| Compound | Space group | System | Functional | Remark | Result |
|---|---|---|---|---|---|
| Ag₂TaNbO₆ | R3, No. 146 | biaxially strained by -2% in the (112̄0) plane | PET-OMAD-S+D3(BJ) (machine-learned potential) | - | total energy per atom referenced to zero strain 7.440 meV per atom; direction-averaged in-plane stress σip (positive for tension) -5.104 GPa |
| HfTi₅N₆ | P6̄m2, No. 187 | - | MACE-MPA-0 (machine-learned potential) | without LO-TO splitting | maximum zone-center phonon frequency (no LO-TO splitting) 652 cm⁻¹ |
| WNbO₄ | Cmmm, No. 65 | biaxially strained by +1.5% in the (001) plane | GGA-PBEsol | - | a 7.082 Å; lattice parameter b 7.143 Å; c 2.733 Å; calculated density 8.186 g/cm3; average nearest-neighbor distance 2.008 Å; shortest O–neighbor distance in the first coordination shell 1.970 Å |
| antimony(III) oxide | - | atomically thin sheet | PBE0@PBE | - | calculated lowest direct band-gap energy E_dir 4.829 eV |
| ordered Sn₀.₂₅Si₀.₇₅ | P3m1, No. 156 | - | PET-MAD-S 1.6 (machine-learned potential) | - | C44 33.76 GPa; νH 0.260; calculated Vickers hardness (empirical relation) 6.165 GPa; isotropic aggregate VP 5.935 km s⁻¹; isotropic aggregate VS 3.379 km s⁻¹; Debye temperature from elastic constants 390.1 K |
| HfZrSnS₆ | - | atomically thin sheet, biaxially strained in plane by +1.2% | HSE | - | calculated lowest direct band-gap energy E_dir 1.914 eV |
| KLaHfSnO₆ | P4mm, No. 99 | biaxially strained by +1.2% in the (001) plane | GGA-PBEsol | - | relative change in the (001) interplanar spacing -0.668 % |
| CdI2-type magnesium iodide | - | +1.6% biaxial (0001) strain at constant perpendicular cell length | rVV10 | - | total energy per atom referenced to zero strain 3.317 meV per atom; direction-averaged in-plane stress σip (positive for tension) 0.921 GPa |
| LaGeNO₂ | Pmma, No. 51 | - | GGA-PBE | - | softest optical mode frequency at q = 0 (negative if unstable) -192.2 cm⁻¹ |
| Mo2SSe2Te | Pm | - | DFT-LDA | doubtful | electron effective mass m* 0.67 m0 |
| zinc silicon nitride | R3m, No. 160 | biaxially strained by -1.6% in the (0001) plane | GGA-PBEsol | - | relative change in the (0001) interplanar spacing 0.838 % |
| Ti₂CdPb | I4/mmm, No. 139 | - | SCAN | doubtful: it includes the strain energy of another functional's geometry | total energy with respect to the Pmmm-ordered phase -19.62 meV per atom |
| Pt₂S₂SeTe | Cm, No. 8 | -3% strain applied along the [010] axis | PBE+D3(BJ) | - | a 11.72 Å; lattice parameter b 3.636 Å; c 12.01 Å; calculated density 9.320 g/cm3; average nearest-neighbor distance 2.469 Å; shortest S–neighbor distance in the first coordination shell 2.394 Å |
| CaVCrO₄ | Imma, No. 74 | - | GGA-PBEsol | - | ΔHf -2.40 eV/atom |
| Li₃Ga₃NbO₈ | R3̄m, No. 166 | - | PW91 | doubtful | average DOS within approximately ±0.4 eV of the Fermi level 0.243 states/eV per atom |
| PbGe | F4̄3m, No. 216 | - | GGA-PBE | - | volume 33.6 Å³/atom |
| ordered SnSe₁.₅S₀.₅ | R3̄m, No. 166 | - | DFT-LDA | - | ΔHf -0.36 eV/atom |
| MgZn3O4 | P3m1 | -1% biaxial strain in the (11-20) plane | GGA-PBEsol | - | electron effective mass m* 0.20 m0 |
| CrPtO2 | C2/m | +2% biaxial strain in the (010) plane | GGA-PBE | - | net magnetic moment μ 0.00 μ_B/atom |
| PbRe₂O₆ | R3̄m, No. 166 | - | PET-MAD-S 1.6 (machine-learned potential) | - | volume 12.9 Å³/atom |
| WMoS₂Te₂ | P6̄m2, No. 187 | -0.5% strain applied along the [0001] axis | PBE+D3(BJ) | - | total energy per atom referenced to zero strain 0.151 meV per atom; uniaxial normal stress (compression negative) -0.364 GPa |
| SnSi₂Ge₃ | I4̄m2, No. 119 | - | MACE-MPA-0 (machine-learned potential) | - | softest optical mode frequency at q = 0 (negative if unstable) 68.21 cm⁻¹ |
| MgZnW₂O₈ | P2, No. 3 | - | HSE | - | calculated bandgap 4.32 eV |
| YVCoAg | Amm2, No. 38 | - | GGA-PBE | - | ΔHf 0.20 eV/atom |